wurtzite ZnO in P63mc, no. 186, N(O)–v(Zn), charge 0, spin 1/2, about C1 symmetry, nucleus: Zn with 4 O at 1.93 to 2.07 Å, 2.9 Å from the atom with the most spin / HSE06 (remark: this charge is never the stable one; the isotropic part lacks core polarization) / ⁶⁷Zn A-tensor principal value closest to zero 0.75 MHz / intermediate-magnitude principal value of the ⁶⁷Zn hyperfine tensor 1.08 MHz / ⁶⁷Zn HFC tensor eigenvalue of greatest magnitude 2.50 MHz